With r²SCAN+SOC, we obtain for In<sub>Ga</sub> (5-fold site) in Au4 Ga3 La2 Zn1 in P-4m2, no. 115 (1 in 12) (remark: doubtful: it includes the strain energy of another functional's geometry) a substitutional energy of 0.27 eV.
Calculations on Ga1 In2 Mg6 in P-62m, no. 189 with r²SCAN+SOC yield a calculated E<sub>g</sub> of 0.00 eV.
Calculations on Ti<sub>Zr</sub> (7-fold site) in Ge4 Zr5 in P6<sub>3</sub>/mcm, no. 193 (1 in 20) with hybrid DFT (HSE06) yield a density of states N(E) averaged over approximately E<sub>F</sub> ± 0.4 eV of 0.398 states/eV per atom.
With DFT-PBEsol, we obtain for the (100) surface of YFeSi in P4/nmm (10.0 Å film) a calculated E<sub>g</sub> of 0.00 eV.
With DFT (r2SCAN), we obtain for Al1 Au1 Hf1 in P6<sub>3</sub>/mmc, no. 194 an enthalpy of formation of -0.58 eV atom⁻¹.
Calculations on Ge3 Ir7 Ni1 Sn1 in Cm, no. 8 with DFT (r2SCAN) yield a density of states N(E) averaged over approximately E<sub>F</sub> ± 0.4 eV of 0.580 states/eV per atom and an enthalpy of mixing ΔH<sub>mix</sub> from the C2/m end members Ir<sub>7</sub>NiGe<sub>4</sub> and Ir<sub>7</sub>NiSn<sub>4</sub> of 18.26 meV per atom.
Calculations on Ag2 Cd1 Hg1 Rb2 Se4 in C222, no. 21 with mTASK (remark: doubtful) yield a reciprocal of the direction-averaged inverse hole effective mass of 1.452 m₀.
Calculations on Co6 Ga4 Ge3 Sn1 in C2, no. 5 with hybrid DFT (HSE06) (remark: doubtful: it includes the strain energy of another functional's geometry) yield an enthalpy of mixing ΔH<sub>mix</sub> from the Immm end members Co<sub>3</sub>Ga<sub>2</sub>Ge<sub>2</sub> and Co<sub>3</sub>Ga<sub>2</sub>Sn<sub>2</sub> of 48.12 meV per atom.
Calculations on Ge3 Mo4 V1 in I4/mcm, no. 140 with DFT (r2SCAN) yield a density of states N(E) averaged over approximately E<sub>F</sub> ± 0.4 eV of 0.585 states/eV per atom.
Calculations on the (11-20) surface of YCuS2 in P3m1 (3.9 Å film) with hybrid DFT (HSE06) yield a surface formation energy of 0.55 J/m2.
Calculations on Ca1 P1 S3 in R-3, no. 148 with TM yield a calculated maximum gap around the Fermi energy of 2.796 eV and a calculated energy gap between occupied and unoccupied states of 2.796 eV.
With DFT-PBEsol, we obtain for the (010) surface plane of Cd2 Hg3 S1 Te4 in Cm, no. 8 (6.8 Å film) an E<sub>vac</sub> − E<sub>VBM</sub> of 5.15 eV.
Calculations on the (100) surface plane of Al1 Mo1 in P4/nmm, no. 129 (4.8 Å film) with r²SCAN+SOC yield a calculated E<sub>g</sub> of 0.00 eV.
With DFT (r2SCAN), we obtain for Ag substituting for Rh in La2Rh3Ni in R-3m (1 in 12) an a-axis length of 5.495 angstrom, a unit-cell edge length c of 12.57 angstrom, an average bond length at the dopant site (12 nearest neighbors) of 2.964 angstrom and a relative variation of the volume per atom of 1.168 %.
Calculations on Al1 Ge2 Pd7 in I4/mmm, no. 139 with DFT-PBEsol yield a calculated E<sub>g</sub> of 0.00 eV.
Calculations on Rh substituting for Pd in A15 V3Pd in Pm-3n (1 in 8) with r²SCAN+SOC yield a density of states N(E) averaged over approximately E<sub>F</sub> ± 0.4 eV of 1.226 states/eV per atom.
With hybrid DFT (HSE06), we obtain for Sn<sub>Pb</sub> in O6 Pb1 Ru2 Ti1 in R3, no. 146 (1 in 4) (remark: doubtful: it includes the strain energy of another functional's geometry) a substitutional energy of -1.63 eV.
With PET-MAD-S 1.6 (machine-learned potential), we obtain for the (010) surface plane of C1 Hf3 N2 Nb1 in Imm2, no. 44 (4.5 Å film) a surface formation energy of 1.87 J/m2.
With DFT (r2SCAN), we obtain for Ca1 O6 Pb1 Sn2 in P4/mmm, no. 123 an a-axis length of 4.051 angstrom, a unit-cell edge length c of 8.105 angstrom, a crystal density of 7.248 g/cm3, an average nearest-neighbor distance of 2.185 angstrom and an average nearest-neighbor distance around Ca (CN = 12) of 2.833 angstrom.
Calculations on Co1 Pd12 Rh2 in C2/m, no. 12 with hybrid DFT (HSE06) yield a calculated E<sub>g</sub> of 0.00 eV.
Calculations on Ga12Sn3Sb6TeS2 in Fmm2 with MACE-MPA-0+D3(BJ) (machine-learned potential) yield an aggregate shear-wave velocity V<sub>S</sub> of 1.907 km s⁻¹ and a θ<sub>D</sub>^el of 211.1 K.
Calculations on neutral N<sub>i</sub> in B1 Hf4 N3 in Pm-3m, no. 221 (32-atom cell, from the pure elements) with TPSS (remark: doubtful: it includes the strain energy of another functional's geometry) yield a formation energy of 1.94 eV.
With DFT-PBEsol, we obtain for Sc3CuCd3Si2 in P-62m a volume per atom of 18.1 Å^3/atom.
With HSE06+D3(BJ), we obtain for neutral Va<sub>Pt</sub> (site 1 of 5) in ordered PtSe<sub>1.6</sub>Te<sub>0.4</sub> in P3m1, no. 156 (45-atom cell, from the pure elements) (remark: doubtful: it includes the strain energy of another functional's geometry) a formation energy of 3.85 eV.
Calculations on Hf4 N3 in R3m, no. 160 with optB88-vdW yield a density of states N(E) averaged over approximately E<sub>F</sub> ± 0.4 eV of 0.428 states/eV per atom.
Calculations on the (100) surface plane of Cr2 Mn1 O8 Ta1 in Cmmm, no. 65 (9.5 Å film) with PBEsol+DMFT (remark: not the ground state) yield a maximum PM-phase persistent d-shell moment of 3.889 μ_B and a largest instantaneous d-shell magnetic moment of 3.971 μ_B.
With HSE06@PBE, we obtain for neutral Va<sub>O</sub> (2-fold site) in O3 Si1 Zn1 in R32, no. 155 (40-atom cell) a calculated maximum gap around the Fermi energy of 3.245 eV and a calculated energy gap between occupied and unoccupied states of 3.245 eV.
Calculations on the (110) surface of TiAuAl in I4mm (8.3 Å film) with AM05 (remark: doubtful: it includes the strain energy of another functional's geometry) yield a surface formation energy of 1.76 J/m2.
With hybrid DFT (HSE06), we obtain for the (100) surface plane of Br1 Cl3 Cs2 Sn1 in I4mm, no. 107 (13.7 Å film) a calculated lowest direct bandgap of 2.617 eV.
Calculations on a nanosheet of I6 Na2 Pt1 in R-3, no. 148 (1 layer) with PET-OMat-S+D3(BJ) (machine-learned potential) yield a cleavage energy E<sub>cl</sub> of 0.28 J/m2.
Calculations on C<sub>P</sub> in Ba1 Ir1 P1 in P2<sub>1</sub>3, no. 198 (1 in 16) with DFT-PBEsol yield a substitutional energy of 3.44 eV.
Calculations on Co4 Ge1 Mn4 Si3 in Pm, no. 6 with DFT (r2SCAN) yield an average nearest-neighbor distance around Si (CN = 9) of 2.425 angstrom and an average nearest-neighbor distance around Ge (CN = 9) of 2.470 angstrom.